DFT results

crystal & system & method & remark & E(solute at its most stable site on either fracture surface) − E(solute on a substitutional site in bulk W) [eV] \\
\hline
bcc W Σ5 (310)[001] symmetrical tilt grain boundary with Ag impurity & solute coverage of one atom per 0.79 nm² & r²SCAN & not checked against measurements & -3.24 \\